Computed values

1. initially unpassivated aluminum (110) surface with sulfur adsorbed to an areal density of 1.1 atoms/nm², 0.90 nm² cell: r2SCAN+rVV10 (remark: from a provisional projection) ICOHP_avg,before of retained Al–Al back bonds for surface Al that ends up bonded to 1 added S -2.21 eV, mean ICOHP of the intact Al–Al back bonds after modification, for surface Al bonded to 1 added S -1.87 eV
2. surface formed by adsorbing HBr on bare AlN(10-10) at an areal density of 9.7 nm⁻², 0.93 nm² cell: r2SCAN+rVV10 (remark: a rebuilt layer, which a real surface needn't reach; from a provisional projection) mean ICOHP of the intact N–Al back bonds before modification, for surface N bonded to 1 H of the added atoms -6.43 eV, mean ICOHP per intact N–Al back bond in the modified surface, surface N carrying 1 added H -5.63 eV